First-principles data

At the hybrid DFT (HSE06) level, a (001) film of NiWSi (about 10 Å thick (on the ordered crystal's own axes), with Co for the outermost W) (remark: doubtful) shows a vacuum work function of 4.69 eV.

At the DFT (PBEsol) level, a (110) slab of Ru3WTi4 (#123) (8.6 Å film) shows a vacuum work function of 4.66 eV.

According to DFT (r2SCAN), a (100) slab of Ni2HfSi2 (#129) (7.4 Å film) has a vacuum work function of 4.46 eV.

According to DFT (LDA), a (001) slab of CaAs2 (#62) (10.4 Å film) has a vacuum work function of 3.77 eV.

At the vdW-DF3-opt2 level, the (100) surface of Cu5Sn (Cmmm) (7.6 Å film) shows a vacuum work function of 4.66 eV.

At the MVS level, a (100) film of Ga3ZnLa (about 9 Å thick, with Tl for the outermost Ga) shows a vacuum work function of 3.93 eV.

At the DFT (PBEsol) level, the (001) surface of Rh2WO6 (P42/mnm) (18.0 Å film) shows a vacuum work function of 4.42 eV.

At the DFT (r2SCAN) level, a (100) slab of Ni3CoFe (#107) (6.1 Å film) shows a vacuum work function of 4.29 eV.

At the SG4 level, the (010) surface of In2BiTe (Cmcm) (8.9 Å film) shows a vacuum work function of 4.53 eV.

At the HISS+SOC level, a (010) film of Zr3Pt3ZnAl2 (about 12 Å thick ({10-10} on the underlying hexagonal axes)) shows a vacuum work function of 4.05 eV.

According to DFT (PBEsol), the (100) surface of BaAu2ZnIn (I-4m2) (6.7 Å film) has a vacuum work function of 3.49 eV.

According to HSEsol, the (11-20) surface of Nb4AuSiC2 (P-6m2) (7.9 Å film) has a vacuum work function of 4.03 eV.

According to vdW-DF2, a (010) slab of AlCu2Ba (#59) (3.5 Å film) has a vacuum work function of 3.43 eV.

At the MS0 level, a (100) slab of Ga2PdIrLa (#129) (8.5 Å film) shows a vacuum work function of 3.78 eV.

At the DFT (PBEsol) level, a (001) slab of Zr2O (#136) (8.1 Å film) shows a vacuum work function of 3.36 eV.

According to HISS, a (10-10) film of PdZr6Se2 (about 13 Å thick (on the ordered crystal's own axes)) (remark: doubtful: this k-mesh is coarse for a metal) has a vacuum work function of 3.68 eV.